Computed values

hexagonal Au2GaGd2P [P-6m2, #187], at 4 GPa; PBEsol; lattice constant a 4.289 Å; lattice constant c 7.417 Å; density 11.37 g/cm³; mean distance to the nearest neighbour 2.677 Å; shortest distance from Ga to its first shell of neighbours 2.476 Å; longest distance from Ga to its first shell of neighbours 2.476 Å